Computed values

With PBE0-D3(BJ)//ωB97X-D3(BJ), we obtain for the gas-phase conversion of NbCl₄I to NbCl₃I₂ via protonolysis by HI with release of HCl (remark: the same calculation in ωB97M-V missed its lab check on transition metals' reaction enthalpies) an enthalpy change of the reaction at 298 K of 2.7 kJ/mol.